DFT results

When Ba4GeP (space group P4/mmm, #123) (+5.4% shear deformation between [110] and [001]) is calculated with LDA, the near-Fermi-level density of states (DOS, window half-width ≈ 0.2 eV) is 0.787 states/eV per atom, the strain-induced change in total energy is 1.475 meV/atom and the shearing stress is 0.261 GPa.

We ran PBEsol on NbPd6Sn (space group P4/mmm, #123) and found that its electron-phonon resistivity at 300 K is 35.6 μΩ cm.